Calculated properties

Within rev-vdW-DF2, *CH3C(O)CHC(CH2)O → *CH2C(O)CHC(CH2)O + *H over Rh(100) is found to have a carbon-hydrogen distance in the activated complex (bond being broken) of 1.41 Å, a magnitude of the imaginary vibrational wavenumber at the saddle point, slab kept rigid of 748 1/cm, a net charge on the adsorbate at the saddle point (Bader partitioning) of -0.86 e and a ΔZPE‡ (forward) of -0.13 eV. CH3OH* → CH2OH* + H* on Cp-precovered Ru(10-15) (1.8 Cp/nm²) (cell cross-section 1.69 nm^2) was studied in rev-vdW-DF2 (remark: the barrier may be too high, as the path starts above the reactants' lowest state), where its carbon-hydrogen distance in the activated complex (bond being broken) equals 1.44 Å, its magnitude of the imaginary vibrational wavenumber at the saddle point, slab kept rigid equals 856 1/cm, its net charge on the adsorbate at the saddle point (Bader partitioning) equals -0.17 e and its ΔZPE‡ (forward) equals -0.16 eV. the elementary step CHCHCHCHCH* + O* → CHCHCCHCH* + OH* on Ir(100) was studied in rev-vdW-DF2 (remark: a lower path, on which other bonds change too, may exist), where its carbon-hydrogen distance in the activated complex (bond being broken) equals 1.32 Å, its hydrogen-oxygen distance in the activated complex (bond being formed) equals 1.35 Å, its magnitude of the imaginary vibrational wavenumber at the saddle point, slab kept rigid equals 1432 1/cm, its net charge on the adsorbate at the saddle point (Bader partitioning) equals -1.14 e and its ΔZPE‡ (forward) equals -0.13 eV.